Relaxed structures from a DFT study of interstitial H near the interface of ZrO2/SiO2 on Si(001)

They can include metastable forms and reference structures, such as a clean host or a free molecule. Learned potentials proposed many of the starting structures, and made any amorphous part.

A periodic cell (H5O130Si122Zr33, charge +1), relaxed in r2SCAN:
290
Lattice="10.8885 0 0 0 10.8885 0 1.0815 -0.3679 38.1182" pbc="T T T"
O 2.844 2.73 0.132
O 8.314 8.105 0.21
Si 4.024 3.853 0.294
Si 9.445 9.272 0.336
Si 1.588 1.731 0.437
Si 1.99 7.054 0.427
Si 4.09 9.385 0.442
Si 7.187 6.975 0.53
Si 7.495 1.798 0.599
Si 9.169 3.575 0.63
Si 2.819 0.053 1.638
Si 0.232 8.151 1.593
Si 5.66 2.785 1.675
Si 3.025 5.458 1.744
Si 8.463 0.026 1.759
Si 8.298 5.385 1.821
Si 5.622 8.2 1.772
Si 0.096 2.765 1.871
Si 4.261 1.382 3.002
Si 9.771 6.792 3.033
Si 1.526 9.539 3.035
Si 1.553 4.157 3.095
Si 7.018 9.574 3.085
Si 9.779 1.301 3.223
Si 6.916 4.106 3.184
Si 4.335 6.803 3.156
Si 5.617 0.033 4.416
Si 2.92 2.741 4.404
Si 2.907 8.191 4.416
Si 8.394 8.169 4.402
Si 8.342 2.712 4.468
Si 0.208 5.49 4.469
Si 0.25 10.843 4.526
Si 5.639 5.47 4.563
Si 1.6 1.378 5.821
Si 6.975 1.368 5.811
Si 4.244 4.085 5.83
Si 9.726 4.095 5.805
Si 1.561 6.849 5.811
Si 7.05 6.839 5.837
Si 4.277 9.546 5.795
Si 9.728 9.502 5.826
Si 8.355 0.003 7.144
Si 2.945 0.022 7.191
Si 0.208 2.734 7.164
Si 5.631 2.735 7.168
Si 2.905 5.477 7.164
Si 8.388 5.455 7.195
Si 5.656 8.196 7.17
Si 11.088 8.164 7.193
Si 9.711 1.366 8.508
Si 1.557 4.121 8.523
Si 6.994 4.088 8.529
Si 4.288 6.814 8.524
Si 1.564 9.533 8.531
Si 7.023 9.553 8.536
Si 4.31 1.384 8.555
Si 9.739 6.814 8.569
Si 5.691 0.031 9.902
Si 11.051 -0.015 9.862
Si 8.343 2.714 9.884
Si 2.951 2.791 9.868
Si 5.645 5.452 9.894
Si 11.095 5.45 9.918
Si 2.946 8.186 9.889
Si 8.364 8.185 9.91
Si 1.558 1.387 11.105
Si 9.68 4.092 11.228
Si 4.35 9.541 11.231
Si 7.024 1.365 11.321
Si 4.314 4.11 11.305
Si 1.581 6.828 11.253
Si 6.986 6.824 11.256
Si 9.701 9.545 11.302
Si 2.965 0.094 12.434
Si 11.058 2.664 12.466
Si 2.963 5.52 12.638
Si 8.339 5.472 12.61
Si 11.107 8.184 12.614
Si 8.327 -0.029 12.734
Si 5.676 2.736 12.693
Si 5.678 8.189 12.666
Si 1.526 4.048 13.745
Si 1.668 9.618 13.781
Si 4.278 1.317 13.966
Si 9.785 1.336 13.966
Si 9.732 6.827 13.971
Si 7.014 4.13 14.063
Si 4.253 6.92 14.082
Si 6.997 9.492 14.193
Si 2.625 2.525 15.097
Si 10.941 5.195 15.107
Si 0.561 0.198 15.2
Si 8.733 2.986 15.223
Si 5.854 5.773 15.346
Si 3.276 8.772 15.251
Si 5.087 10.404 15.28
Si 8.237 7.858 15.496
O 1.57 1.403 15.663
O 9.849 4.098 15.73
O 7.06 6.774 15.812
H 0.845 5.823 16.189
O 3.07 3.352 16.43
O 8.175 2.22 16.56
O 11.196 10.253 16.6
H 5.357 -0.051 16.683
O 2.478 8.633 16.716
O 5.123 5.413 16.763
O 8.901 8.116 16.993
Si 1.28 9.358 17.556
Si 2.604 3.4 17.974
O 6.492 3.578 17.987
O 10.029 5.932 18.024
Si 7.877 2.744 18.055
O 1.08 3.993 18.107
Si 5.316 4.671 18.17
Si 9.78 7.522 18.226
O 11.217 8.262 18.276
O 2.69 1.91 18.579
O 9.244 3.489 18.561
O 3.831 4.222 18.68
Si 10.517 4.517 18.662
O 1.979 10.258 18.712
O 7.491 1.521 19.015
O 5.925 5.614 19.35
Si 2.08 0.766 19.516
O 9.001 7.747 19.671
O 0.585 1.284 19.911
O 6.676 10.107 20.025
O 10.757 4.78 20.242
Si 7.562 0.569 20.295
O 9.149 0.254 20.506
Si 6.388 5.213 20.847
O 2.96 0.582 20.866
Si 10.425 1.035 21.085
O 7.846 4.582 21.122
Si 9.203 8.014 21.259
Zr 5.987 8.817 21.331
O 5.322 4.151 21.496
O 6.361 6.667 21.587
O 10.383 8.976 21.611
O 7.097 1.232 21.691
O 3.286 5.755 21.745
Zr 9.748 4.489 21.841
O 10.056 2.418 21.926
O 4.146 8.238 22.003
O 9.349 6.621 22.142
O 7.859 8.599 22.081
O 2.872 3.15 22.198
Si 3.927 4.358 22.249
O 1.55 7.66 22.239
O 11.114 0.299 22.366
Si 3.023 7.168 22.466
O 5.362 10.307 22.626
Zr 3.169 1.021 22.775
O 11.322 4.84 23.204
Zr 0.693 9.225 23.172
Zr 7.594 6.635 23.396
O 2.588 9.961 23.36
Zr 6.605 0.86 23.58
O 4.904 1.953 23.653
O 1.643 1.812 23.821
O 3.893 4.571 23.913
O 6.488 5.006 23.948
Zr 10.454 1.554 23.99
O 8.88 4.873 24.014
O 8.435 2.002 24.071
O 3.341 7.179 24.14
Zr 1.877 3.832 24.206
O 5.893 7.607 24.151
Zr 4.45 9.196 24.204
Zr 10.44 6.022 24.818
O 11.467 7.835 24.768
O 10.628 10.613 24.792
O 8.723 7.442 24.896
O 6.283 10.136 24.946
Zr 7.551 3.611 25.137
Zr 5.044 5.926 25.094
O 3.755 0.298 25.181
O 11 3.102 25.308
O 6.605 1.671 25.622
O 1.384 5.466 25.575
Zr 4.553 2.2 25.79
O 2.731 3.035 25.977
O 5.615 4.005 26.085
Zr 2.151 7.311 26.114
O 3.727 8.751 26.137
O 6.702 6.285 26.477
O 3.764 5.995 26.64
O 9.796 6.019 26.736
O 8.64 9.712 26.674
Zr 6.834 -0.245 26.833
Zr 8.305 7.555 26.908
Zr 10.543 10.46 26.857
O 1.496 0.798 26.971
O 1.275 9.129 27.002
Zr 3.067 10.472 27.021
O 9.931 1.482 27.095
O 8.02 3.744 27.051
Zr 0.952 2.749 27.2
O 4.727 0.899 27.466
O 6.452 8.851 27.697
Zr 6.501 4.877 28.029
O 1.941 6.905 28.18
O 7.28 1.112 28.306
O 10.4 3.908 28.309
O 9.983 7.856 28.339
O 2.253 3.752 28.439
Zr 8.897 2.442 28.545
Zr 3.39 5.462 28.622
O 4.887 3.699 28.655
O 8.015 6.143 28.71
Zr 9.931 5.796 28.894
O 5.207 6.394 29.02
O 2.805 9.704 29.025
O 10.638 10.342 28.975
Zr 0.875 8.544 29.089
Zr 5.601 1.85 29.363
O 0.838 1.884 29.528
O 7.314 3.439 29.557
Zr 5.763 8.339 29.551
O 5.416 10.538 29.856
O 3.691 1.527 30.023
Zr 2.283 2.972 30.349
O 11.325 6.77 30.295
H 1.264 6.207 30.373
O 9.226 1.82 30.456
O 2.622 5.235 30.494
O 7.398 8.231 30.524
Zr 3.602 10.389 30.707
Zr 10.861 0.46 30.755
O 9.6 4.629 30.932
O 0.88 9.315 31.035
O 4.433 8.505 31.1
O 5.873 2.442 31.419
Zr 7.934 3.22 31.594
O 1.906 0.857 31.768
O 1.074 3.655 31.943
O 3.595 3.476 32.106
Si 7.734 8.396 32.097
Si 10.595 4.495 32.199
O 7.06 4.92 32.246
O 9.213 7.83 32.305
O 9.89 0.057 32.485
O 2.423 7.23 32.489
Zr 11.199 7.932 32.458
O 7.484 9.93 32.516
Si 4.831 2.61 32.662
Zr 2.561 5.186 32.704
O 7.833 1.69 32.836
O 11.236 5.838 32.821
O 6.548 7.571 32.923
O 3.154 9.852 32.903
O 4.185 1.156 33.021
Si 8.419 0.225 33.143
Si 2.687 0.494 33.173
O 4.74 5.957 33.167
Zr 4.09 7.994 33.203
O 9.743 3.615 33.293
Si 6.394 5.931 33.286
O 5.409 3.307 34.016
O 11.153 8.806 34.199
O 1.872 0.799 34.492
O 2.421 5.219 34.645
O 7.199 5.824 34.694
O 8.261 0.058 34.76
Si 9.966 3.447 34.958
O 3.409 7.622 35.039
O 11.493 2.898 35.281
O 9.238 7.478 35.437
O 3.464 2.535 35.493
O 8.765 2.513 35.459
O 9.631 4.925 35.509
Si 1.933 1.956 35.646
Si 5.093 2.788 35.557
Si 10.715 8.169 35.625
O 6.181 1.56 35.683
Si 8.473 6.064 35.692
Si 2.42 6.472 35.68
Si 7.795 1.24 35.768
O 11.8 7.007 35.909
O 5.424 3.796 36.794
O 10.788 9.243 36.852
O 1.858 1.253 37.098
O 2.827 5.895 37.132
O 7.835 6.011 37.178
O 8.127 0.784 37.267
H 5.816 9.581 37.342
H 10.728 3.624 37.414
O 4.088 7.881 38.079

A periodic cell (H5O130Si122Zr33, charge +1), relaxed in r2SCAN:
290
Lattice="10.8885 0 0 0 10.8885 0 1.0815 -0.3679 38.1182" pbc="T T T"
O 2.843 2.745 0.131
O 8.318 8.119 0.198
Si 4.022 3.87 0.29
Si 9.446 9.29 0.305
Si 1.591 1.743 0.443
Si 1.995 7.075 0.447
Si 4.097 9.402 0.446
Si 7.194 6.989 0.525
Si 7.491 1.815 0.596
Si 9.171 3.59 0.628
Si 2.825 0.069 1.642
Si 0.23 8.176 1.587
Si 8.468 0.04 1.744
Si 5.661 2.805 1.675
Si 8.304 5.401 1.819
Si 3.031 5.472 1.751
Si 5.629 8.213 1.77
Si 0.098 2.78 1.871
Si 4.266 1.399 3.003
Si 9.775 6.81 3.029
Si 1.528 9.555 3.034
Si 1.556 4.17 3.096
Si 7.027 9.589 3.079
Si 9.78 1.312 3.217
Si 6.92 4.123 3.183
Si 4.344 6.818 3.157
Si 5.625 0.047 4.412
Si 2.924 2.755 4.405
Si 2.911 8.205 4.413
Si 8.398 8.184 4.401
Si 0.252 -0.03 4.524
Si 8.345 2.724 4.463
Si 0.212 5.506 4.467
Si 5.646 5.485 4.565
Si 1.604 1.39 5.82
Si 6.98 1.38 5.809
Si 4.25 4.097 5.83
Si 9.731 4.107 5.801
Si 1.567 6.861 5.81
Si 7.056 6.853 5.837
Si 9.733 9.515 5.824
Si 4.283 9.559 5.792
Si 8.361 0.014 7.142
Si 2.95 0.034 7.189
Si 0.212 2.747 7.162
Si 5.636 2.746 7.167
Si 2.91 5.489 7.163
Si 8.393 5.466 7.193
Si 0.205 8.176 7.191
Si 5.66 8.209 7.168
Si 9.717 1.377 8.506
Si 1.562 4.132 8.522
Si 7 4.098 8.527
Si 4.294 6.825 8.522
Si 1.57 9.544 8.53
Si 7.028 9.564 8.534
Si 4.316 1.394 8.553
Si 9.746 6.824 8.567
Si 5.696 0.041 9.9
Si 11.057 -0.004 9.86
Si 8.348 2.724 9.882
Si 2.957 2.8 9.866
Si 5.65 5.462 9.892
Si 11.101 5.46 9.916
Si 2.951 8.195 9.888
Si 8.369 8.194 9.908
Si 1.565 1.396 11.104
Si 9.687 4.1 11.227
Si 4.357 9.549 11.23
Si 7.03 1.374 11.319
Si 4.32 4.119 11.304
Si 1.587 6.836 11.252
Si 6.992 6.832 11.254
Si 9.707 9.554 11.3
Si 2.971 0.102 12.432
Si 11.064 2.672 12.465
Si 2.968 5.528 12.637
Si 8.345 5.479 12.607
Si 11.112 8.192 12.612
Si 8.333 -0.021 12.732
Si 5.681 2.744 12.691
Si 5.685 8.196 12.666
Si 1.533 4.054 13.745
Si 1.675 9.624 13.778
Si 4.285 1.323 13.964
Si 9.792 1.342 13.964
Si 9.738 6.833 13.969
Si 7.021 4.136 14.06
Si 4.261 6.926 14.081
Si 7.004 9.499 14.192
Si 2.631 2.529 15.097
Si 10.945 5.2 15.107
Si 0.567 0.203 15.198
Si 8.739 2.991 15.222
Si 3.284 8.778 15.247
Si 5.861 5.777 15.346
Si 5.094 10.411 15.278
Si 8.243 7.864 15.494
O 1.575 1.407 15.661
O 9.853 4.104 15.729
O 7.064 6.782 15.811
H 0.848 5.83 16.189
O 3.077 3.35 16.433
O 8.181 2.221 16.557
O 11.202 10.257 16.597
H 5.363 -0.045 16.681
O 2.486 8.639 16.712
O 5.134 5.409 16.763
O 8.909 8.119 16.991
Si 1.288 9.362 17.553
Si 2.606 3.401 17.975
O 6.488 3.561 17.989
O 10.034 5.934 18.025
Si 7.881 2.739 18.053
O 1.082 3.995 18.102
Si 5.321 4.664 18.168
Si 9.789 7.525 18.222
O 11.227 8.264 18.271
O 2.688 1.915 18.588
O 9.243 3.493 18.557
O 3.833 4.224 18.68
Si 10.52 4.518 18.66
O 1.985 10.261 18.709
O 7.51 1.512 19.015
O 5.936 5.603 19.347
Si 2.082 0.765 19.52
O 9.013 7.755 19.667
O 0.585 1.275 19.919
O 6.681 10.105 20.029
O 10.762 4.771 20.241
Si 7.567 0.567 20.301
O 9.151 0.247 20.527
Si 6.391 5.204 20.847
O 2.961 0.578 20.87
Si 10.43 1.029 21.099
O 7.848 4.576 21.131
Si 9.214 8.012 21.255
Zr 5.991 8.81 21.329
O 5.319 4.145 21.492
O 6.362 6.661 21.582
O 10.389 8.978 21.619
O 7.093 1.236 21.692
O 3.284 5.75 21.745
Zr 9.756 4.478 21.843
O 10.06 2.411 21.937
O 4.147 8.233 21.993
O 9.363 6.615 22.13
O 7.866 8.588 22.076
O 2.869 3.143 22.199
Si 3.925 4.35 22.246
O 1.552 7.657 22.245
O 11.127 0.298 22.38
Si 3.027 7.165 22.464
O 5.372 10.298 22.625
Zr 3.166 1.018 22.779
O 11.327 4.821 23.208
Zr 0.698 9.223 23.181
Zr 7.61 6.629 23.379
O 2.596 9.955 23.365
Zr 6.606 0.855 23.581
O 4.902 1.944 23.654
O 1.653 1.812 23.844
O 3.897 4.563 23.911
O 6.497 4.999 23.933
Zr 10.463 1.543 24.011
O 8.884 4.864 24.005
O 8.442 1.99 24.081
O 3.352 7.176 24.136
O 5.906 7.602 24.139
Zr 1.881 3.833 24.219
Zr 4.457 9.191 24.205
Zr 10.438 6.011 24.824
O 11.467 7.832 24.772
O 10.646 10.609 24.816
O 8.731 7.439 24.88
O 6.276 10.134 24.949
Zr 7.556 3.605 25.137
Zr 5.069 5.921 25.072
O 3.753 0.296 25.192
O 11.002 3.098 25.327
O 6.603 1.67 25.623
O 1.394 5.468 25.57
Zr 4.553 2.197 25.794
O 2.734 3.047 26.01
O 5.622 4.001 26.076
Zr 2.144 7.324 26.103
O 3.738 8.74 26.135
O 6.71 6.275 26.473
O 3.769 5.985 26.615
O 8.63 9.733 26.65
O 9.79 5.992 26.721
Zr 6.833 -0.238 26.836
Zr 8.317 7.564 26.895
Zr 10.544 10.431 26.89
O 1.5 0.794 27.001
O 1.297 9.127 27.002
Zr 3.067 10.461 27.027
O 9.944 1.47 27.127
O 8.029 3.733 27.051
Zr 0.946 2.743 27.213
O 4.729 0.905 27.473
O 6.457 8.853 27.699
Zr 6.544 4.884 28.034
O 1.941 6.865 28.159
O 9.998 7.897 28.214
O 7.281 1.116 28.316
O 10.413 3.913 28.334
O 2.246 3.752 28.494
Zr 3.434 5.438 28.517
Zr 8.913 2.455 28.56
O 4.894 3.711 28.642
O 8.035 6.166 28.712
Zr 9.974 5.844 28.91
O 5.197 6.391 29.009
O 2.83 9.658 29.018
O 10.625 10.316 29.008
Zr 0.874 8.502 29.117
Zr 5.606 1.842 29.362
O 11.716 1.857 29.54
Zr 5.75 8.346 29.547
O 7.319 3.446 29.562
O 5.404 10.534 29.86
O 3.684 1.515 30.024
O 11.218 6.856 30.272
Zr 2.26 2.921 30.358
H 1.739 5.919 30.38
O 9.224 1.821 30.471
O 2.57 5.372 30.494
O 7.373 8.233 30.537
Zr 3.581 10.369 30.706
Zr 10.846 0.434 30.773
O 9.599 4.626 30.944
O 0.946 9.345 31.049
O 4.426 8.502 31.111
O 5.876 2.442 31.415
Zr 7.938 3.227 31.599
O 1.891 0.882 31.779
O 1.099 3.681 31.943
O 3.629 3.558 32.029
Si 7.702 8.404 32.111
Si 10.603 4.497 32.199
O 7.04 4.923 32.252
O 9.176 7.845 32.333
Zr 11.172 7.903 32.383
O 9.857 0.029 32.485
O 2.424 7.23 32.519
O 7.437 9.94 32.526
Si 4.825 2.658 32.641
O 7.829 1.699 32.844
Zr 2.563 5.204 32.775
O 11.241 5.833 32.838
O 6.516 7.575 32.938
O 3.186 9.886 32.911
O 4.15 1.23 33.027
Si 8.391 0.223 33.147
Si 2.683 0.517 33.178
O 4.721 5.961 33.193
Zr 4.087 8.012 33.219
O 9.759 3.605 33.292
Si 6.378 5.931 33.297
O 5.382 3.347 34.009
O 11.164 8.759 34.155
O 1.865 0.799 34.502
O 2.416 5.22 34.694
O 7.192 5.824 34.699
O 8.241 0.061 34.766
Si 9.966 3.449 34.959
O 3.408 7.632 35.057
O 11.493 2.902 35.286
O 9.234 7.481 35.428
O 3.453 2.549 35.493
O 8.765 2.516 35.457
Si 5.082 2.81 35.549
O 9.629 4.928 35.502
Si 10.715 8.172 35.594
O 6.171 1.585 35.663
Si 1.928 1.958 35.654
Si 8.472 6.07 35.689
Si 2.417 6.495 35.712
Si 7.782 1.253 35.766
O 11.795 7.017 35.935
O 5.415 3.813 36.789
O 10.777 9.257 36.818
O 1.859 1.256 37.105
O 2.829 5.91 37.157
O 7.839 6.017 37.177
O 8.103 0.804 37.268
H 5.819 9.597 37.342
H 10.73 3.641 37.413
O 4.092 7.898 38.088

A periodic cell (H5O130Si122Zr33, net moment 1 μB), relaxed in r2SCAN:
290
Lattice="10.8885 0 0 0 10.8885 0 1.0815 -0.3679 38.1182" pbc="T T T"
O 2.877 2.723 0.225
Si 4.063 3.84 0.3
O 8.337 8.102 0.275
Si 9.484 9.252 0.272
Si 1.612 1.72 0.435
Si 2.02 7.016 0.389
Si 4.123 9.365 0.434
Si 7.543 1.775 0.549
Si 7.22 6.95 0.516
Si 9.211 3.565 0.616
Si 2.848 0.033 1.64
Si 0.264 8.127 1.574
Si 8.504 0.007 1.737
Si 5.707 2.754 1.67
Si 3.052 5.443 1.755
Si 8.331 5.36 1.826
Si 5.652 8.178 1.773
Si 0.117 2.746 1.886
Si 4.295 1.36 2.992
Si 9.803 6.775 3.019
Si 1.547 9.514 3.022
Si 1.581 4.138 3.092
Si 7.054 9.558 3.065
Si 9.796 1.279 3.221
Si 6.946 4.079 3.18
Si 4.358 6.79 3.155
Si 5.648 0.01 4.415
Si 2.949 2.717 4.407
Si 8.42 8.148 4.4
Si 2.927 8.174 4.423
Si 8.364 2.689 4.48
Si 0.23 5.469 4.473
Si 0.271 10.817 4.524
Si 5.66 5.445 4.561
Si 6.994 1.345 5.816
Si 1.62 1.353 5.815
Si 4.266 4.063 5.831
Si 9.748 4.075 5.808
Si 1.581 6.826 5.813
Si 7.07 6.817 5.83
Si 4.301 9.528 5.793
Si 9.748 9.479 5.825
Si 2.963 0 7.198
Si 8.374 -0.024 7.154
Si 0.227 2.709 7.171
Si 5.648 2.712 7.179
Si 8.403 5.432 7.201
Si 2.922 5.451 7.174
Si 0.216 8.14 7.202
Si 5.674 8.171 7.174
Si 9.726 1.343 8.513
Si 1.571 4.096 8.531
Si 7.009 4.066 8.535
Si 4.304 6.792 8.528
Si 1.579 9.512 8.534
Si 7.036 9.527 8.542
Si 4.321 1.364 8.561
Si 9.751 6.79 8.574
Si 5.699 0.009 9.912
Si 11.064 -0.04 9.876
Si 8.356 2.688 9.899
Si 2.96 2.765 9.887
Si 5.656 5.428 9.908
Si 11.103 5.423 9.93
Si 2.957 8.162 9.9
Si 8.374 8.157 9.926
Si 1.565 1.361 11.123
Si 9.689 4.066 11.243
Si 4.357 9.52 11.237
Si 7.031 1.342 11.331
Si 4.323 4.088 11.319
Si 1.589 6.803 11.258
Si 6.994 6.797 11.27
Si 9.711 9.519 11.312
Si 2.968 0.065 12.461
Si 11.063 2.636 12.496
Si 8.34 5.437 12.635
Si 11.112 8.15 12.631
Si 8.331 -0.058 12.747
Si 5.682 2.712 12.713
Si 2.967 5.5 12.655
Si 5.682 8.169 12.678
Si 1.533 4.029 13.763
Si 1.667 9.583 13.797
Si 4.282 1.295 13.984
Si 9.779 1.303 13.984
Si 9.733 6.794 13.983
Si 7.01 4.103 14.091
Si 4.249 6.916 14.087
Si 7 9.464 14.202
Si 2.624 2.503 15.129
Si 10.944 5.168 15.137
Si 0.552 0.157 15.228
Si 8.722 2.942 15.268
Si 3.276 8.764 15.291
Si 5.101 10.39 15.301
Si 5.833 5.758 15.37
Si 8.241 7.83 15.517
O 1.562 1.37 15.63
O 9.85 4.059 15.71
O 7.056 6.748 15.803
H 0.859 5.801 16.201
O 3.043 3.299 16.468
O 8.168 2.17 16.587
O 11.207 10.229 16.621
H 5.389 -0.063 16.696
O 5.044 5.43 16.746
O 2.493 8.647 16.744
O 8.917 8.113 16.977
Si 1.289 9.354 17.62
O 6.466 3.613 17.848
Si 2.558 3.367 18.024
O 10.012 5.916 17.967
Si 7.824 2.753 18.076
O 1.039 3.98 18.088
Si 5.277 4.67 18.16
Si 9.777 7.5 18.239
O 11.226 8.224 18.262
O 9.202 3.498 18.531
O 2.618 1.89 18.638
O 3.803 4.2 18.672
Si 10.482 4.519 18.682
O 1.974 10.257 18.758
O 7.352 1.593 19.058
O 5.899 5.612 19.304
Si 2.05 0.749 19.633
O 8.981 7.736 19.641
O 11.429 1.218 19.995
O 6.57 10.149 20.015
O 10.722 4.81 20.23
Si 7.473 0.592 20.323
O 9.07 0.277 20.414
Si 6.341 5.265 20.834
O 2.939 0.587 20.954
Si 10.304 1.031 21.124
O 7.794 4.62 21.063
Si 9.198 8.04 21.239
Zr 5.927 8.893 21.397
O 5.268 4.214 21.472
O 6.323 6.739 21.513
O 10.407 8.991 21.505
O 7.069 1.225 21.735
O 3.234 5.79 21.706
Zr 9.684 4.47 21.849
O 9.944 2.442 21.878
O 4.07 8.28 21.873
O 7.857 8.645 22.033
O 9.334 6.647 22.116
O 2.866 3.175 22.229
O 1.496 7.688 22.226
Si 3.889 4.415 22.267
Si 2.979 7.215 22.419
O 10.86 0.287 22.453
O 5.251 10.399 22.653
Zr 3.221 1.082 22.895
O 11.257 4.754 23.163
Zr 11.534 9.266 23.166
Zr 7.55 6.7 23.352
O 2.53 9.992 23.393
Zr 6.525 0.917 23.654
O 4.917 2.072 23.677
O 1.569 1.797 23.778
O 3.826 4.677 23.906
O 8.813 4.882 23.928
O 6.421 5.111 23.886
Zr 10.403 1.533 24.125
O 8.381 2.03 24.103
O 3.306 7.254 24.088
O 5.84 7.693 24.057
Zr 1.854 3.815 24.217
Zr 4.385 9.261 24.235
Zr 10.39 6.036 24.719
O 11.393 7.874 24.723
O 8.677 7.479 24.82
O 6.241 10.159 24.95
O 10.66 10.603 24.886
Zr 7.476 3.671 25.079
Zr 4.986 6.021 25.083
O 3.76 0.387 25.187
O 11.004 3.088 25.37
O 1.365 5.501 25.409
O 6.546 1.712 25.691
O 2.72 3.042 25.986
O 5.578 4.124 25.974
Zr 2.051 7.316 26.041
O 3.707 8.744 26.111
Zr 4.597 2.304 26.161
O 6.65 6.306 26.431
O 9.757 5.996 26.593
O 8.57 9.756 26.581
O 3.687 6.113 26.682
Zr 8.286 7.593 26.862
Zr 6.757 10.622 26.863
O 1.477 0.779 26.991
O 7.985 3.738 26.985
O 1.321 9.087 27.02
Zr 10.485 10.34 26.959
Zr 3.034 10.459 26.995
O 9.944 1.421 27.161
Zr 0.986 2.73 27.27
O 4.792 0.661 27.53
O 6.474 8.788 27.73
O 1.371 6.593 27.947
Zr 6.47 4.871 27.959
O 9.962 8.026 28.059
O 5.072 3.193 28.18
O 7.367 1.036 28.32
O 10.417 3.924 28.287
Zr 8.903 2.492 28.5
O 2.306 3.826 28.472
O 8.078 6.119 28.587
Zr 3.138 5.735 28.693
Zr 10.071 5.915 28.737
O 5.189 6.26 28.994
O 2.815 9.822 29
Zr 0.976 8.471 29.117
O 10.7 10.305 29.053
Zr 5.708 1.693 29.404
O 0.947 1.89 29.511
H 2.833 7.503 29.524
O 7.282 3.426 29.555
Zr 5.738 8.232 29.552
O 5.452 10.45 29.892
O 3.779 1.497 30.083
O 11.027 6.995 30.269
O 9.283 1.849 30.416
Zr 2.409 2.97 30.359
O 2.948 5.065 30.578
O 7.355 8.111 30.562
Zr 10.939 0.493 30.736
Zr 3.595 10.348 30.712
O 9.573 4.61 30.936
O 1.078 9.361 31.059
O 4.491 8.498 31.166
O 5.878 2.482 31.449
Zr 7.956 3.251 31.54
O 1.992 0.879 31.815
O 1.092 3.671 31.856
Si 10.614 4.492 32.145
Si 7.717 8.393 32.111
O 3.539 3.361 32.3
O 7.105 4.938 32.278
Zr 11.194 7.897 32.283
O 9.918 0.04 32.447
O 9.193 7.878 32.394
O 2.446 7.207 32.483
O 7.473 9.955 32.455
Si 4.869 2.579 32.715
Zr 2.55 5.172 32.656
O 7.882 1.71 32.815
O 11.258 5.825 32.786
O 6.555 7.588 33.002
O 3.2 9.837 32.967
Si 8.442 0.227 33.073
O 4.297 1.11 33.142
Si 2.773 0.486 33.201
O 4.768 5.933 33.201
Zr 4.098 7.971 33.189
O 9.833 3.601 33.302
Si 6.411 5.936 33.303
O 5.485 3.297 34.06
O 11.224 8.695 34.142
O 1.941 0.803 34.523
O 2.427 5.179 34.645
O 8.284 0.046 34.711
O 7.217 5.802 34.728
Si 10.026 3.438 34.935
O 3.431 7.599 35.082
O 11.544 2.896 35.336
O 8.844 2.488 35.478
O 9.666 4.893 35.542
O 9.273 7.45 35.479
Si 1.989 1.962 35.647
O 3.528 2.529 35.585
Si 5.154 2.779 35.568
Si 10.775 8.114 35.556
Si 7.856 1.221 35.725
Si 8.509 6.036 35.677
Si 2.446 6.434 35.65
O 6.244 1.559 35.75
O 11.835 6.971 35.992
O 5.473 3.782 36.835
O 10.811 9.209 36.812
O 1.891 1.256 37.121
O 2.871 5.844 37.128
O 8.2 0.74 37.238
O 7.878 5.98 37.19
H 5.852 9.568 37.343
H 10.813 3.651 37.433
O 4.122 7.856 38.109
